Calculations on heavily Se-doped GaAlAs2 (P-4m2) with 1.56% substitution on the As sublattice (3.4×10²⁰ cm⁻³) (non-SOC calculation, ordered alloy host at its undoped r2SCAN lattice constants, periodic neutral impurity array) with LAK on r2SCAN geometries (remark: not checked against measurements) yield a number of delocalised electrons contributed per dopant of 1. With HSE06 on r2SCAN geometries, we obtain for MgZnO2 (Pmc21) with Nb on 6.25% of the Mg sites (1.3×10²¹ cm⁻³) (ordered alloy, periodic array of neutral dopants, at the undoped r2SCAN lattice, no spin-orbit coupling) (remark: not checked against measurements; one dopant per cell can't show mixed charge states) a number of delocalised electrons contributed per dopant of 1.